First-principles data

crystal	symmetry	case	functional	remark	result
orthorhombic CMo2	Pbcn, no. 60	bound O–vacancy pair, with the vacancy on the C site,, O coordinated by 6 Mo	r²SCAN	not checked against measurements; the lowest interstitial has a host atom off its site, which may take a high barrier to reach; in the undisturbed crystal it would dissolve less, bind to vacancies more strongly and perhaps move faster	binding energy E_b between the vacancy and the O interstitial (zero-point vibrations omitted, positive if binding is favourable) 1.32 eV; binding energy E_b between the vacancy and the O interstitial (zero-point vibrations included, positive if binding is favourable) 1.36 eV
cubic Al2Pt	Fm-3m, no. 225	bound O–vacancy pair, with the vacancy on the Al site,, O coordinated by 3 Al, one Pt displaced from its lattice site onto the Al sublattice	r²SCAN	not checked against measurements; the lowest interstitial has a host atom off its site, which may take a high barrier to reach; in the undisturbed crystal it would dissolve less, bind to vacancies more strongly and perhaps move faster	binding energy E_b between the vacancy and the O interstitial (zero-point vibrations omitted, positive if binding is favourable) 0.29 eV; binding energy E_b between the vacancy and the O interstitial (zero-point vibrations included, positive if binding is favourable) 0.29 eV
hexagonal B2Zr	P6/mmm, no. 191	bound O–vacancy pair, with the vacancy on the Zr site,, O coordinated by 2 B	PBEsol on rescaled r2SCAN geometries	not checked against measurements	binding energy E_b between the vacancy and the O interstitial (zero-point vibrations omitted, positive if binding is favourable) 1.91 eV; vacancy trap binding energy for the oxygen interstitial (attraction positive, r2SCAN ZPVE included) 1.94 eV